{"formula": "nitrided SiO₂ layer on (001)-oriented Si", "case": "Si atom (bonded to 4 O at 1.60 to 1.61 Å; 4.0 Å into the amorphous SiO2 from the interface) in a stack", "xc": "r2SCAN ΔSCF on HSE06 geometries", "remark": "atoms' shifts narrowly missed their lab check; one small model of the interface; the frozen core made Si's shifts 12% too large in test molecules; includes this model's interface dipole", "ΔE_B(Si 2p) referenced to the average line position inside the silicon [eV]": 3.90}